{"formula": "FeGe2SeTe2", "sg": "No. 156", "xc": "LDA", "remark": "not the ground state; doubtful", "energy of formation [eV per atom]": 0.04}